Calculated properties

Compound	Symmetry	Method	Remark	net spin moment [μB per atom]
MnCo3Ga4	P4/mmm, no. 123	DFT-r2SCAN	-	0.27
SrLaFeTcO6	P4/mmm, no. 123	r2SCAN+U	-	0.00
Sb3Te7	C2/m, no. 12	r2SCAN+rVV10	-	0.00
Sc(BrO3)(SeO4)	P3, no. 143	DFT-r2SCAN	-	0.00
Fe3Ir4B	P63/mmc, no. 194	DFT-r2SCAN	-	0.43
LaMnHfO5	C2	r2SCAN+U	-	0.00
VPdAu	C2/m	DFT-r2SCAN	-	0.00
Yb3MnAsF5	P63mc, no. 186	r2SCAN+U	-	0.00
SnIrTeSe6	P-31m, no. 162	r2SCAN+rVV10	-	0.00
HfFeCo2	P4/mmm, no. 123	DFT-r2SCAN	-	1.38
CaLaNi6Cu4	P6/mmm, no. 191	DFT-PBEsol	-	0.00
PrCoH	I41/amd, no. 141	DFT-r2SCAN	4f moments left out	0.41